First-principles data

bare W(110) surface versus an amorphous Si3N4 surface with 4.3 NH2 per nm² and 4.3 NH per nm², initial uptake of tricarbonyl(cycloheptatriene)molybdenum after the inhibitor aniline (100 Pa; a layer with a one-molecule gap in each cell wherever it stays), under 10 Pa of precursor by transition-state theory on optB88-vdW//r²SCAN+rVV10 (no better than guessing on published processes) (remark: r2SCAN+rVV10 missed its lab check on sticking probabilities; first steps on ideal surfaces, not a film's selectivity; one patch of a glass that a learned potential made; the slab has a lower form; this approach missed its lab check on selectivity; uptake on W(110) may be too high) -> orders of magnitude by which uptake on W(110) is faster than on Si3N4 at 150 °C 12.3, orders of magnitude by which uptake on W(110) is faster than on Si3N4 at 250 °C 11.0, orders of magnitude by which uptake on W(110) is faster than on Si3N4 at 350 °C 10.1